## antipolar orthorhombic (Pbca) Hf0.5Zr0.5O2 with Sc on 6.25% of the cation sites and compensating vacancies on 1.56% of the O sites, clamped to the polar phase's (001) plane at -1% biaxial strain, in its own lowest orientation, one quasi-random Hf15Zr15Sc2O63 cell
GGA-PBEsol results
remark: not checked against measurements
short lattice constant of the pseudocubic cell: 4.984 Å
intermediate edge length of the pseudocubic cell: 5.094 Å
largest pseudocubic lattice parameter: 5.181 Å

## tetragonal P42/nmc ZrO₂, in-plane lattice fixed to the polar phase's (001) plane at +1% biaxial strain, most stable orientation of this phase
r²SCAN results
remark: not checked against measurements
short lattice constant of the pseudocubic cell: 5.070 Å
intermediate edge length of the pseudocubic cell: 5.123 Å
largest pseudocubic lattice parameter: 5.339 Å

## lanthanum and niobium co-doped ZrO₂, monoclinic P21/c polymorph, 3.12% and 3.12% of cation sites respectively, relaxed lattice parameters and positions (zero stress), one Zr₃₀LaNbO₆₄ SQS, no configurational averaging
r²SCAN results
remark: not checked against measurements
short lattice constant of the pseudocubic cell: 5.168 Å
intermediate edge length of the pseudocubic cell: 5.240 Å
largest pseudocubic lattice parameter: 5.337 Å

## Zr-doped tetragonal HfO₂ (P42/nmc, 75% cation substitution) with dopants sequentially filling adjacent cation planes perpendicular to the a axis of the polar phase, no applied stress or strain, modeled with a Zr₂₄Hf₈O₆₄ cell
r2SCAN+rVV10 results
short lattice constant of the pseudocubic cell: 5.073 Å
intermediate edge length of the pseudocubic cell: 5.073 Å
largest pseudocubic lattice parameter: 5.195 Å